Simulation summary

compound, symmetry, functional, density of states effective mass of holes [m_e], 300 K effective density of valence-band states NV [per cm³]
monoclinic CdOH, "C2/m, No. 12", r²SCAN+rVV10, 1.6, 5.2e+19